Relaxed structures from a DFT study of an O vacancy near the interface of nitrided SiO2 on Si(001)

They can include metastable forms and reference structures, such as a clean host or a free molecule. Learned potentials proposed many of the starting structures, and made any amorphous part.

A periodic cell (H5N9O78Si169, charge +1, net moment 1 μB), relaxed in HSE06:
261
Lattice="12.1738 0 0 0 12.1738 0 0.1774 0.0424 29.7856" pbc="T T T"
O 0.738 5.747 0.171
O 4.906 9.811 0.173
O 7.225 2.602 0.35
Si 10.721 11.745 0.348
Si 1.636 0.304 0.382
Si 8.774 3.054 0.597
O 1.314 3.385 0.642
Si 4.03 5.372 0.576
Si 10.777 7.891 0.615
Si 6.386 10.36 0.628
Si 5.79 1.918 0.682
Si 3.456 9.249 0.715
Si 8.504 7 0.75
Si 0.075 6.341 1.583
Si 9.801 1.261 1.761
Si 1.424 2.208 1.772
Si 10.954 9.887 1.823
Si 4.861 3.66 1.924
Si 8.616 4.971 1.914
Si 3.769 7.278 1.901
Si 7.365 8.643 1.928
Si 2.44 10.915 1.946
Si 6.108 0.033 2.013
Si 11.652 1.842 3.12
Si 10.565 5.444 3.112
Si 1.845 6.753 3.141
Si 8.032 0.607 3.231
Si 6.743 4.319 3.216
Si 0.616 10.299 3.245
Si 3.088 2.967 3.272
Si 5.571 7.909 3.261
Si 9.181 9.286 3.262
Si 4.244 11.628 3.302
Si 0.048 0.018 4.535
Si 7.384 2.466 4.544
Si 11.06 3.646 4.537
Si 2.435 4.879 4.5
Si 9.864 7.326 4.46
Si 6.154 6.097 4.618
Si 1.259 8.504 4.596
Si 4.906 9.751 4.578
Si 3.704 1.23 4.696
Si 8.585 11.022 4.675
Si 9.212 3.069 5.9
Si 0.667 4.267 5.923
Si 4.274 5.478 5.892
Si 8.034 6.711 5.879
Si 11.61 7.913 5.929
Si 3.094 9.124 5.934
Si 6.731 10.365 5.95
Si 1.843 0.607 5.963
Si 5.579 1.844 5.955
Si 10.441 11.603 5.966
Si 9.811 1.256 7.291
Si 1.264 2.454 7.298
Si 4.916 3.674 7.279
Si 8.604 4.894 7.27
Si 0.049 6.09 7.282
Si 3.694 7.29 7.281
Si 7.381 8.517 7.263
Si 11.025 9.743 7.295
Si 2.477 10.943 7.292
Si 6.146 12.181 7.313
Si 7.99 0.61 8.64
Si 3.095 3.052 8.649
Si 6.751 4.293 8.622
Si 1.873 6.69 8.649
Si 5.54 7.897 8.617
Si 9.191 9.128 8.642
Si 4.305 11.559 8.643
Si 11.623 1.852 8.662
Si 10.413 5.499 8.651
Si 0.675 10.323 8.664
Si 3.686 1.211 9.985
Si 7.364 2.447 9.963
Si 11.033 3.688 10.004
Si 2.504 4.884 10.024
Si 6.148 6.103 10.015
Si 9.799 7.313 10.029
Si 1.261 8.492 10.033
Si 4.901 9.711 9.986
Si 8.579 10.945 9.995
Si 0.063 12.169 9.984
Si 5.525 1.826 11.298
Si 9.193 3.072 11.311
Si 6.729 10.327 11.324
Si 10.425 11.531 11.33
Si 1.879 0.584 11.361
Si 0.681 4.268 11.381
Si 4.325 5.52 11.397
Si 7.97 6.699 11.386
Si 11.618 7.902 11.418
Si 3.083 9.098 11.386
Si 9.828 1.226 12.593
Si 6.066 12.151 12.635
Si 1.318 2.427 12.703
Si 4.98 3.655 12.669
Si 8.591 4.856 12.728
Si 7.343 8.534 12.728
Si 2.411 10.906 12.733
Si 12.237 6.064 12.778
Si 3.704 7.327 12.823
Si 11.002 9.743 12.768
Si 7.951 0.636 13.832
Si 11.647 1.764 13.989
Si 3.195 3.033 14.021
Si 4.245 11.505 14.032
Si 6.779 4.213 14.086
Si 10.406 5.409 14.118
Si 9.152 9.152 14.091
Si 1.858 6.686 14.188
Si 5.559 7.971 14.168
Si 0.621 10.317 14.199
Si 7.401 2.33 15.345
Si 8.513 11.104 15.279
Si 3.724 1.184 15.351
Si 11.041 3.522 15.402
Si 2.568 4.79 15.445
Si 6.212 6.047 15.438
Si 9.772 7.273 15.397
Si 12.172 0.023 15.508
Si 1.181 8.478 15.616
Si 4.929 9.827 15.557
Si 5.726 1.232 16.565
Si 9.385 2.383 16.61
Si 6.594 11.192 16.645
Si 1.835 0.899 16.723
Si 0.831 3.82 16.665
Si 4.291 5.814 16.726
Si 7.901 6.987 16.746
Si 10.092 12.163 16.655
Si 3.174 8.816 16.847
Si 11.347 8.104 16.885
H 10.79 9.487 16.886
O 7.194 8.485 17.032
O 3.697 7.267 17.168
O 1.357 2.383 17.28
H 5.511 1.733 17.945
O 0.541 4.873 17.879
O 9.107 3.208 18.048
O 2.309 12.128 17.98
N 9.912 11.379 18.225
N 7.132 10.82 18.329
O 4.673 5.24 18.407
O 0.371 10.488 18.405
Si 6.976 9.128 18.522
N 2.958 9.468 18.466
Si 1.915 10.801 18.822
O 5.509 8.717 19.038
Si 8.316 6.725 19.063
Si 8.413 11.711 19.057
O 8.105 1.148 19.239
Si 11.1 7.523 19.237
Si 11.14 10.617 19.206
O 6.734 3.36 19.314
Si 8.294 2.758 19.369
Si 0.671 5.221 19.437
O 8.048 8.307 19.438
Si 5.978 4.739 19.557
Si 4.028 8.784 19.645
O 7.07 5.881 19.718
N 9.856 6.262 19.678
O 0.327 6.787 19.683
Si 3.677 5.657 19.841
O 2.237 4.981 19.857
O 3.634 7.231 20.035
N 10.887 9.062 20.054
O 11.741 4.339 20.22
O 1.961 11.075 20.409
O 11.277 11.749 20.376
O 8.691 11.198 20.568
O 4.81 4.84 20.685
Si 10.245 4.85 20.681
N 9.134 3.433 20.753
O 4.033 9.67 20.989
Si 10.005 11.741 21.384
Si 2.896 10.629 21.652
Si 10.658 9.091 21.799
O 9.698 0.993 21.96
O 10.473 5.37 22.214
Si 9.186 2.48 22.253
O 9.364 8.257 22.283
O 3.468 11.979 22.31
O 10.391 10.582 22.409
O 11.983 8.576 22.569
O 2.134 9.741 22.742
O 7.758 2.332 23.021
O 5.844 0.518 23.103
O 10.339 3.046 23.217
O 5.573 5.471 23.344
Si 7.174 5.741 23.439
Si 10.993 4.494 23.491
Si 4.307 0.325 23.581
O 0.433 4.434 23.562
Si 0.901 9.183 23.603
O 7.404 7.335 23.723
Si 8.73 8.277 23.791
O 2.95 5.251 23.902
Si 6.964 1.282 23.997
O 3.846 1.772 24.171
O 8.382 9.767 24.325
Si 4.452 5.435 24.508
O 0.359 10.376 24.526
O 7.969 0.186 24.567
Si 1.619 4.669 24.643
O 1.347 7.979 24.572
O 7.785 4.84 24.656
H 9.708 7.669 24.688
O 4.165 11.382 24.738
O 10.389 5.021 24.884
O 10.302 11.524 25.118
O 6.17 1.982 25.249
Si 8.745 11.097 25.181
O 4.633 6.814 25.337
Si 4.619 2.494 25.434
O 4.681 4.113 25.411
O 1.926 3.351 25.521
Si 9.021 4.67 25.694
Si 11.67 10.959 25.748
O 1.14 5.699 25.762
Si 0.87 7.251 25.935
O 5.398 9.407 25.909
Si 4.379 10.659 26.154
O 9.096 3.175 26.3
O 11.48 7.4 26.268
Si 5.304 7.85 26.397
O 0.366 12.062 26.527
O 3.012 9.991 26.718
O 8.363 10.846 26.724
O 6.763 7.338 26.801
N 3.785 2.11 26.907
O 8.819 5.698 26.899
O 11.279 9.863 26.856
Si 2.291 2.985 27.063
O 1.679 7.8 27.2
O 4.834 11.788 27.239
O 9.211 8.243 27.28
Si 10.813 8.411 27.334
O 10.812 1.512 27.508
Si 8.169 7.032 27.511
Si 9.419 2.296 27.631
O 1.158 2.056 27.695
O 4.285 7.867 27.658
Si 2.892 8.702 27.7
Si 12.26 0.874 27.781
N 8.251 1.09 27.908
H 7.287 1.395 27.874
Si 4.213 0.892 28.048
O 2.314 4.283 28.053
Si 8.462 11.59 28.158
O 11.342 8.131 28.82
O 9.559 3.333 28.883
O 9.893 11.354 28.906
O 2.954 0.472 28.978
O 5.359 1.503 29.014
O 7.946 6.815 29.081
O 7.333 10.874 29.064
H 5.116 5.624 29.205
O 2.627 9.123 29.221
N 0.232 0.145 29.365
Si 2.087 4.696 29.622

A periodic cell (H5N9O78Si169), relaxed in HSE06:
261
Lattice="12.1738 0 0 0 12.1738 0 0.1774 0.0424 29.7856" pbc="T T T"
O 0.744 5.739 0.158
O 4.874 9.823 0.174
O 7.211 2.559 0.33
Si 10.687 11.72 0.32
Si 1.599 0.285 0.364
Si 8.754 3.035 0.543
Si 4.022 5.363 0.577
Si 10.766 7.85 0.592
Si 6.366 10.353 0.612
Si 5.775 1.895 0.684
O 1.28 3.387 0.669
Si 8.501 6.952 0.716
Si 3.423 9.269 0.719
Si 0.071 6.321 1.575
Si 9.79 1.252 1.732
Si 1.406 2.187 1.77
Si 10.938 9.861 1.787
Si 4.856 3.649 1.922
Si 8.613 4.938 1.898
Si 3.747 7.281 1.885
Si 7.348 8.612 1.879
Si 6.098 0.017 2.016
Si 2.415 10.926 1.96
Si 11.635 1.827 3.114
Si 10.558 5.424 3.102
Si 1.834 6.748 3.139
Si 8.026 0.607 3.22
Si 6.739 4.311 3.213
Si 5.558 7.907 3.24
Si 9.163 9.264 3.227
Si 0.588 10.29 3.238
Si 3.078 2.956 3.267
Si 4.231 11.63 3.308
Si 9.855 7.318 4.446
Si 0.032 0.009 4.535
Si 7.38 2.462 4.545
Si 11.056 3.637 4.536
Si 2.43 4.874 4.498
Si 6.148 6.1 4.607
Si 1.247 8.503 4.593
Si 4.898 9.749 4.572
Si 3.7 1.233 4.704
Si 8.58 11.01 4.652
Si 9.207 3.072 5.902
Si 0.662 4.269 5.926
Si 4.27 5.484 5.891
Si 8.027 6.719 5.875
Si 11.598 7.912 5.926
Si 3.086 9.128 5.934
Si 6.724 10.374 5.942
Si 1.832 0.61 5.964
Si 5.574 1.853 5.962
Si 10.426 11.599 5.964
Si 6.144 0.016 7.317
Si 9.806 1.259 7.294
Si 1.261 2.461 7.305
Si 4.917 3.687 7.287
Si 8.602 4.905 7.27
Si 0.046 6.097 7.286
Si 3.692 7.298 7.287
Si 7.376 8.531 7.262
Si 11.02 9.746 7.297
Si 2.474 10.95 7.298
Si 7.986 0.626 8.648
Si 6.753 4.315 8.632
Si 5.539 7.916 8.626
Si 9.183 9.148 8.647
Si 11.617 1.863 8.669
Si 3.093 3.07 8.657
Si 10.408 5.514 8.657
Si 1.87 6.706 8.66
Si 0.67 10.334 8.67
Si 4.302 11.579 8.653
Si 3.687 1.235 10.001
Si 7.371 2.471 9.971
Si 11.031 3.704 10.015
Si 2.506 4.903 10.038
Si 6.155 6.126 10.031
Si 9.79 7.334 10.031
Si 1.263 8.512 10.05
Si 4.906 9.736 9.999
Si 8.582 10.97 10.009
Si 0.063 12.183 9.994
Si 5.533 1.861 11.309
Si 9.194 3.1 11.333
Si 6.736 10.35 11.343
Si 1.873 0.612 11.377
Si 0.679 4.294 11.394
Si 4.33 5.549 11.413
Si 7.976 6.725 11.411
Si 11.601 7.932 11.42
Si 3.09 9.129 11.404
Si 10.424 11.567 11.351
Si 6.089 0.017 12.643
Si 9.843 1.267 12.628
Si 1.311 2.454 12.727
Si 4.992 3.687 12.689
Si 8.594 4.88 12.76
Si 12.218 6.099 12.777
Si 3.72 7.364 12.842
Si 7.35 8.561 12.758
Si 10.996 9.775 12.781
Si 2.43 10.947 12.757
Si 7.967 0.672 13.863
Si 3.193 3.069 14.025
Si 4.28 11.563 14.046
Si 11.644 1.831 14.055
Si 6.777 4.264 14.126
Si 9.161 9.181 14.129
Si 10.414 5.431 14.154
Si 1.836 6.741 14.159
Si 5.581 7.989 14.212
Si 0.616 10.368 14.2
Si 8.54 11.149 15.317
Si 3.764 1.237 15.379
Si 7.414 2.371 15.368
Si 2.533 4.851 15.386
Si 9.775 7.289 15.428
Si 12.19 0.068 15.535
Si 11.037 3.577 15.516
Si 6.177 6.063 15.516
Si 1.196 8.541 15.601
Si 4.978 9.895 15.565
Si 5.76 1.292 16.624
Si 10.117 0.038 16.704
Si 1.875 0.928 16.736
Si 9.347 2.441 16.713
Si 0.886 3.873 16.72
Si 4.186 5.834 16.742
Si 6.637 11.242 16.707
Si 7.919 6.968 16.807
Si 3.203 8.905 16.815
Si 11.396 8.102 16.887
H 10.805 9.472 16.945
O 3.717 7.371 17.028
O 7.258 8.495 17.061
O 1.399 2.41 17.279
H 5.587 1.859 17.988
O 0.738 4.881 17.988
O 2.352 12.165 17.997
O 8.973 3.248 18.144
O 4.289 5.201 18.244
N 9.979 11.392 18.257
O 0.438 10.498 18.368
N 7.214 10.84 18.37
N 3.032 9.509 18.454
Si 7.069 9.138 18.552
Si 1.974 10.816 18.815
Si 8.45 6.724 19.126
O 5.598 8.777 19.075
Si 8.494 11.718 19.117
Si 11.251 7.495 19.234
Si 11.223 10.603 19.197
O 8.199 1.143 19.34
O 8.171 8.329 19.443
Si 8.367 2.752 19.57
Si 0.889 5.247 19.552
Si 4.092 8.771 19.629
N 10.024 6.247 19.691
O 0.49 6.82 19.709
Si 3.864 5.622 19.758
O 7.318 5.887 19.889
O 3.741 7.225 19.956
N 11.005 9.044 20.038
O 6.929 3.349 20.06
O 2.391 5.005 20.08
O 11.935 4.384 20.334
O 1.978 11.061 20.409
O 11.383 11.714 20.384
O 8.796 11.196 20.626
Si 10.419 4.841 20.727
O 4.989 4.986 20.724
N 9.41 3.365 20.843
Si 6.602 4.777 20.822
O 4.047 9.652 20.992
Si 10.139 11.697 21.418
Si 2.914 10.611 21.644
Si 10.764 9.037 21.772
O 9.929 0.933 22.074
O 9.46 8.202 22.209
Si 9.367 2.408 22.329
O 10.511 5.366 22.278
O 3.462 11.979 22.299
O 10.512 10.511 22.419
O 12.062 8.484 22.567
O 2.159 9.755 22.771
O 5.835 0.531 23.048
O 7.9 2.179 23.028
Si 7.054 5.509 23.116
O 7.437 7.096 23.292
O 10.432 3.022 23.358
O 5.48 5.404 23.435
Si 4.305 0.349 23.548
O 0.454 4.482 23.636
Si 11.023 4.507 23.561
Si 8.694 8.081 23.636
Si 0.95 9.119 23.609
Si 6.997 1.19 23.967
O 2.946 5.231 24.015
O 3.865 1.799 24.152
O 7.901 4.684 24.256
O 8.329 9.543 24.288
O 7.877 12.155 24.532
Si 4.431 5.4 24.627
H 9.558 7.41 24.601
O 1.437 7.912 24.566
O 0.352 10.254 24.577
Si 1.617 4.66 24.732
O 4.164 11.434 24.738
O 10.39 5.023 24.948
Si 8.675 10.897 25.134
O 10.232 11.341 25.071
O 6.202 1.928 25.217
Si 4.652 2.453 25.441
O 4.611 6.779 25.444
O 4.705 4.072 25.515
Si 8.928 4.602 25.523
O 1.901 3.308 25.556
Si 11.615 10.869 25.743
O 1.177 5.681 25.881
Si 0.899 7.242 25.936
O 5.32 9.403 25.869
Si 4.343 10.677 26.136
O 9.007 3.131 26.203
O 11.493 7.408 26.177
Si 5.24 7.881 26.447
O 0.268 12.033 26.485
O 8.498 5.619 26.676
O 2.959 10.048 26.71
O 8.318 10.719 26.702
N 3.786 2.041 26.897
O 6.7 7.453 26.9
O 11.241 9.827 26.913
Si 2.297 2.918 27.076
O 1.625 7.865 27.219
O 9.217 8.111 27.203
Si 10.806 8.339 27.3
O 4.847 11.751 27.256
O 10.79 1.542 27.473
Si 9.363 2.276 27.546
Si 8.116 6.965 27.453
Si 12.212 0.846 27.748
H 7.257 1.315 27.679
O 1.159 1.983 27.69
O 4.22 7.941 27.702
Si 2.83 8.777 27.715
N 8.221 1.034 27.795
Si 4.204 0.846 28.056
O 2.332 4.205 28.081
Si 8.43 11.54 28.099
O 9.474 3.317 28.803
O 11.313 8.014 28.784
O 9.857 11.352 28.87
O 2.937 0.423 28.976
O 5.328 1.475 29.03
O 8.024 6.674 29.026
O 7.304 10.865 29.043
H 5.1 5.615 29.199
O 2.567 9.202 29.236
N 0.196 0.118 29.336
Si 2.084 4.67 29.63
